Calculated properties

| compound | symmetry | theory | B0 [GPa] |
|---|---|---|---|
| Ba2BiTaO6 | C2/m | MACE-MPA-0 (machine-learned potential) | 129 |